Simulation summary

Calculations on As on Cd's site in zinc-blende CdS in F-43m (with the pure elements as reservoirs) with r²SCAN with HSE06 band edges (remark: not checked against measurements) yield a formation energy with Fermi level in mid gap of 2.34 eV and a most stable charge with Fermi level in mid gap of 1 e.
Calculations on AlN:Sc (33.3 cat%), layered hexagonal structure with the layers fixed flat (-2% biaxial strain relative to the wurtzite phase's (0001) plane, one Al32Sc16N48 SQS cell) with r²SCAN+rVV10 yield a mean Bader charge of Al of 2.52 e, a mean Bader charge of Sc of 1.84 e and a mean Bader charge of N of -2.29 e.